Crystal; Space group; System; Method; Remark; Result
wurtzite GaN; P63mc; Mn on Ga's site next to S on N's site, charge +1, spin 2, about Cs symmetry; DD-PBE0 on HSE06 geometries; -; "total spin-up minus spin-down population of the Ga atoms 0.11 electrons; total spin-up minus spin-down population of the Mn atoms 3.71 electrons; total spin-up minus spin-down population of the N atoms 0.12 electrons; total spin-up minus spin-down population of the S atoms 0.07 electrons"
β-Ga2O3; C2/m; Mg on Ga's site next to Zn on Ga's site, charge -1, spin 1/2, on the Ga site with 4 O at a mean 1.84 Å and the Ga site with 6 O at a mean 2.00 Å, about C1 symmetry; r²SCAN on HSE06 geometries; -; "total spin-up minus spin-down population of the Ga atoms -0.02 electrons; total spin-up minus spin-down population of the Mg atoms 0.00 electrons; total spin-up minus spin-down population of the O atoms 1.01 electrons; total spin-up minus spin-down population of the Zn atoms 0.01 electrons"
α-quartz SiO2; P3221; Ga incorporated on the Si sublattice adjacent to Mg incorporated on the Si sublattice (Ga_Si–Mg_Si), q = 0, S = 1/2, approximately C1 symmetry; HSE06; -; "total spin-up minus spin-down population of the Ga atoms 0.00 electrons; total spin-up minus spin-down population of the Mg atoms 0.00 electrons; total spin-up minus spin-down population of the O atoms 1.00 electrons; total spin-up minus spin-down population of the Si atoms 0.00 electrons"
cubic GaP; -; Si incorporated on the Ga sublattice adjacent to a vacant P site (Si_Ga–Va_P), q = -1, S = 1/2, approximately C1 symmetry; PBEsol on HSE06 geometries; a lower, rearranged state exists; "total spin-up minus spin-down population of the Ga atoms 0.55 electrons; total spin-up minus spin-down population of the P atoms 0.39 electrons; total spin-up minus spin-down population of the Si atoms 0.06 electrons"